a-InGaZnO4 (low density, 4.75 g/cc), Ga atom (bonded to 4 O at 1.81 to 1.86 Å), non-defective cell, melt-quench realization 4
functional: HSE06 on r2SCAN geometries
remark: such values missed their lab check; a learned potential made the glass
nuclear quadrupole coupling constant C_Q of ⁷¹Ga: 18.4 MHz